Compound; Space group; Method; Remark; Result
Au4Cr; I4/m; SevenNet-l3i5 (machine-learned potential); not the ground state; V/N 17.5 Å^3/atom
ScAlPAs; Cc; PET-OMat-S (machine-learned potential); -; "VRH shear modulus G 15.77 GPa; aggregate Young's modulus Y (VRH) 43.70 GPa; ν_VRH 0.386; longitudinal wave velocity of the polycrystalline aggregate 5.332 km/s; transverse elastic wave velocity in the polycrystal 2.299 km/s; elastic-constant Debye temperature TD 265.4 K"